[r2SCAN] Y7B3 (space group Pmma): ΔHf = -0.26 eV/atom
[r2SCAN] CuZr2N3 (space group P63/mmc), (0001) surface (remark: may be polar): surface energy σ = 1.70 J/m^2
[r2SCAN] MnCaGeO5 (space group C2/c): largest site-resolved magnetic moment = 2.38 μ_B, volume magnetization μ0M = 0.00 T, ferromagnetic stabilization energy relative to the lowest competing magnetic order = -39 meV per magnetic atom
[r2SCAN] ZnTa2Zr (space group P4mm): ΔHf = -0.15 eV/atom
[r2SCAN+U+rVV10] MnGeTeO6 (space group P-31c): ΔHf = -1.67 eV/atom
[r2SCAN] NbNa4B3N6 (space group Im-3m): total magnetic moment per atom = 0.00 μB per atom
[r2SCAN+U] Cr2Ho5O12 (space group C2): mean atomic volume = 12.4 Å3/atom
[r2SCAN] Hf2TiNbGa2 (space group P-3m1): mass per unit volume = 9.88 g/cm^3, formation energy with respect to competing phases = 79 meV/atom, crystal binding energy relative to isolated atoms = 5.33 eV/atom, density of states at the Fermi level = 0.52 per eV per atom
[r2SCAN] SnIn2Ti (space group P4/mmm): mean atomic volume = 23.3 Å3/atom
[r2SCAN] RuZr4(130) (space group I4/m): workfunction = 3.63 eV
[r2SCAN+U+rVV10] CoBi2O5 (space group C2/m): ΔHf = -1.14 eV/atom
[r2SCAN] La7B (space group Cmcm): mean atomic volume = 33.6 Å3/atom